tetragonal Co2PdSi2 in P4/mbm
functional: GAM
electronic DOS in a window of about ±0.2 eV centered on the Fermi energy: 0.607 states/eV per atom

tetragonal NiCuZnAl in P4mm, lattice parameters set to PdCuZnAl values
functional: MS-PBEl
electronic DOS in a window of about ±0.2 eV centered on the Fermi energy: 0.357 states/eV per atom
mean carrier speed at the Fermi energy: 8.026 10⁵ m/s

tetragonal Zr2N in P42/mnm
functional: HISS
electronic DOS in a window of about ±0.2 eV centered on the Fermi energy: 0.360 states/eV per atom

hexagonal HfZrAl in P63/mmc
functional: WC
electronic DOS in a window of about ±0.2 eV centered on the Fermi energy: 0.917 states/eV per atom